CaLa4Y15 (space group P4/mmm) | DFT-r2SCAN | largest local spin moment inside an integration sphere 0.72 μB
inverse weberite MnVF5·2H2O | r²SCAN+U | largest local spin moment inside an integration sphere 4.29 μB | average spin splitting in the highest 1 eV of occupied states 0.045 eV | average spin splitting within 1 eV above the conduction band minimum 0.007 eV | ΔE (lowest non-altermagnetic order minus lowest altermagnetic order) 0.0 meV per magnetic atom
Rb2NpPu2S6 (space group C2/m) | r²SCAN+rVV10 | largest local spin moment inside an integration sphere 4.69 μB
CsFe(SeO3)(SeO4) (space group R32) | r²SCAN+U | largest local spin moment inside an integration sphere 3.98 μB | ΔE (lowest non-altermagnetic order minus lowest altermagnetic order) -13 meV per magnetic atom